Q: What does r2SCAN-D4//ωB97X-D3(BJ) give for gaseous Sb(OMe)2 (name: dimethoxoantimony) (remark: not checked against measurements)?
A: The ionization energy without geometry relaxation is 7.59 eV, the adiabatic ionization energy is 6.96 eV, the vertical electron affinity is 0.84 eV, the adiabatic electron affinity Eea is 1.10 eV and the anion vertical electron detachment energy (VEDE) is 1.20 eV.